HBr + InCl2(NH2)(H2O) → NH3 + InBrCl2(H2O) (in water), in pure water, 1 M undissociated molecules, continuum solvation only by LC-ωPBE-D3(BJ)/SMD//B3LYP-D4 (remark: checked against only a few measurements) → ΔG at 25 °C -44.8 kJ/mol
a single Zn adatom on bare α-quartz SiO2(0001), closed by siloxane bridges by DFT (PBEsol) (remark: the same calculation in r2SCAN+rVV10 missed its lab check on barriers) → lowest hopping diffusion barrier 0.003 eV, hopping diffusion barrier E_hop along the next-easiest direction after the easiest 0.005 eV
TiN(111), with a full layer of O in the places of the next N, and H on one O in three, Hf atom (in Cl3Hf; bonded to 3 Cl, and to 3 O of the surface) of the adsorbed product of the step O-H* + HfCl4 → O-HfCl3* + HCl, coverage 1.08 per nm² by RPBE ΔSCF on r²SCAN+rVV10 geometries (remark: its lab check passed, but had no case like this; an idealized termination; its calibration, in a metal, may not carry over; the product may have lower forms; less sure for a transition metal in a compound) → E_B(Hf 4f7/2) (E_F = 0, calibrated to one experimental line) 16.55 eV
bare W(110), MoCl5 adsorbed on a full inhibitor layer of HCOOH (bound by HCOOH → CHO2* + ½ H2; 7.4 per nm²), 1.48 nm² cell by transition-state theory on rev-vdW-DF2//r²SCAN+rVV10 (remark: not checked against measurements; with estimated vibrations) → Arrhenius activation energy E_a,des for desorption of the intact molecule, T = 400 °C 1.54 eV, log10(k_des/s⁻¹) for molecular desorption at 250 °C 2.8, log10(k_des/s⁻¹) for molecular desorption at 400 °C 6.1, log10(k_des/s⁻¹) for molecular desorption at 550 °C 8.2
tetragonal strontium titanium oxide (No. 140), complex formed by a Sr monovacancy and H in an interstitial position, charge 0, spin 1/2, about C1 symmetry, nucleus: O with 2 Ti at 1.88 to 1.98 Å and 3 Sr at 2.61 to 2.78 Å, 2.77 Å from the atom with the most spin by r²SCAN on HSE06 geometries (remark: this charge is never the stable one; some of the distortion may be the host's own; the sign means little, as η is near 1) → oxygen-17 quadrupole coupling constant (QCC) -1.03 MHz
gas-phase insertion reaction of SiF2 with TaI5 giving Ta(SiF2I)I4 by ωB97M-V//ωB97X-D3(BJ) (remark: this method missed its lab check on transition metals' reaction enthalpies; the bond is only partly broken in the product) → enthalpy of reaction at 298 K -115.4 kJ/mol, reaction Gibbs free energy (T = 100 °C, p = 1 bar) -49.7 kJ/mol, reaction Gibbs free energy (T = 200 °C, p = 1 bar) -31.6 kJ/mol, reaction Gibbs free energy (T = 300 °C, p = 1 bar) -13.6 kJ/mol, reaction Gibbs free energy (T = 400 °C, p = 1 bar) 4.3 kJ/mol
amorphous InGaZnO4 (cooled at 270 K/ps), O atom (bonded to 2 In and 1 Zn at 1.92 to 2.09 Å), defect-free, quenched sample 5 by r²SCAN with semicore states (remark: such values missed their lab check; a learned potential made the glass) → ¹⁷O quadrupole coupling constant (C_Q) 5.30 MHz
step in which adsorbed CCCHCHCHCC and adsorbed O react to give adsorbed CCCHCCHCC and adsorbed OH on Ru(10-15) by harmonic transition-state theory on rev-vdW-DF2 (remark: this method missed its lab check on barriers) → log10 of the forward rate constant in s⁻¹ at 200 °C, per site at unit coverages 0.0, log10 of the forward rate constant in s⁻¹ at 300 °C, per site at unit coverages 2.4, log10 of the forward rate constant in s⁻¹ at 400 °C, per site at unit coverages 4.0, base-10 logarithm of the per-site reverse rate constant in s⁻¹ at 300 °C and unit coverages 3.8
bare Ru(0001) vs. amorphous Si3N4 (4.3 nm⁻² NH2, 4.3 nm⁻² NH), initial uptake of tetrakis(dimethylamido)titanium after the inhibitor aniline (100 Pa; a full layer wherever it stays), under 10 Pa of precursor by transition-state theory on rev-vdW-DF2//r²SCAN+rVV10 (no better than guessing on published processes) (remark: this method missed its lab check on sticking probabilities; first steps on ideal surfaces, not a film's selectivity; one patch of a glass that a learned potential made; the slab has a lower form; this approach missed its lab check on selectivity; uptake on Ru(0001) may be too high) → lg of the substrate-to-substrate uptake rate ratio, Ru(0001) divided by Si3N4, T = 150 °C -2.2, lg of the substrate-to-substrate uptake rate ratio, Ru(0001) divided by Si3N4, T = 250 °C -2.3, lg of the substrate-to-substrate uptake rate ratio, Ru(0001) divided by Si3N4, T = 350 °C -2.4
Si dangling bond (backed by three N) with added H near the interface of SiO2 on Si3N4, 2.0 Å into the a-Si3N4 from interface 1 by DFT (r2SCAN) (remark: one site in one model; a lower structure may be missing; not checked against measurements) → dissociation energy for release of a free H atom, defect charge q = 0 in both initial and final states 4.11 eV, dissociation energy for release of a free H atom, E_F = E_VBM of a-Si3N4 3.70 eV, E_b(H) at E_F = midgap of a-Si3N4 (vs. free H atom, E_b > 0 means bound) 4.11 eV, binding energy E_b referenced to an isolated H atom, positive for a bound state, for the Fermi level at the conduction band minimum of amorphous Si3N4 2.77 eV
diamond cubic Si (Fd-3m), Er on Si's site, charge -1, Er relaxed off the site, no free-carrier scattering, 1e20 defects/cm³ by PBEsol (partly with r²SCAN force constants) + T-matrix and Boltzmann transport (remark: the same calculation in r2SCAN missed its lab check on dopants that give free carriers; from a small supercell, whose images affect the defect strongly; rough, as it relaxed to another structure than r2SCAN's; that move may be an artifact of one k-point; rough, as its distortion may be an artifact of one k-point) → mean phonon-defect scattering rate τ⁻¹ at a frequency of 1 THz 31 ns⁻¹, mean phonon-defect scattering rate τ⁻¹ at a frequency of 1.5 THz 29 ns⁻¹, mean phonon-defect scattering rate τ⁻¹ at a frequency of 2 THz 260 ns⁻¹, mean phonon-defect scattering rate τ⁻¹ at a frequency of 3 THz 240 ns⁻¹, mean phonon-defect scattering rate τ⁻¹ at a frequency of 4 THz 170 ns⁻¹, mean phonon-defect scattering rate τ⁻¹ at a frequency of 6 THz 170 ns⁻¹
NaSi6 (No. 63), r2SCAN-relaxed structure, a < b < c by LAK → product of bulk resistivity and electron mean free path for current along a, with constant mean free path 13.1 ×10⁻¹⁶ Ω m², ρ₀λ product along b (constant mean free path approximation) 58.8 ×10⁻¹⁶ Ω m², ρ₀λ product along c (constant mean free path approximation) 27.9 ×10⁻¹⁶ Ω m², resistivity scaling figure of merit ρλ (constant-λ approximation, from orientation-averaged σ) 23.2 ×10⁻¹⁶ Ω m²
interstitial O in a stack of orthorhombic Hf0.5Zr0.5O2 between TiN(111) electrodes with 5.6 more O per nm², 1.2 Å from the electrode's outer plane at interface 1, 6.3×10¹³ per cm² by LAK (remark: one site in one model; the defect moves or rebonds away from this site; not checked against measurements) → defect formation energy at the electrode Fermi level, referenced to O2 molecules -4.53 eV
alpha-gallium mononitride, Mo-for-Ga substitution, lowest formation energy configuration for each q by DD-r²SCAN (remark: not checked against measurements) → (2+/1+) defect level above the top of the valence band 1.35 eV, dε(+2/+1)/dP, referenced to the VBM -4 meV/GPa, ∂(E_CBM − ε(+2/+1))/∂P 41 meV/GPa
[WO(C6H6O7)(OH)2] = [WO2(C6H6O7)(OH)]⁻ + H⁺ in aqueous solution, ligand, in any protonation state: citrate by ωB97M-V/C-PCM//B3LYP-D4 with no outer waters and a literature proton hydration energy (remark: the same calculation in ωB97M-V/SMD missed its lab check) → pK_a at 25 °C -1.7
β-Si3N4(0001) with 6.0 NH2 and 6.0 NH per nm², reaction N-HfCl3* + NH3 + NH3 → N-HfCl2(NH2)* + NH3·HCl (co-reactant's ligand exchange; following N-H* + HfCl4 → N-HfCl3* + HCl; the grafted Hf is bonded to one N and three NH2 of the surface), 1.50 nm² cell by rev-vdW-DF2//r²SCAN+rVV10 (remark: r2SCAN+rVV10 missed its lab check on barriers) → activation energy from the adsorbed state 0.60 eV, energy of the transition state above the separated reactants -0.30 eV, E_a,rev (from an intermediate) 0.44 eV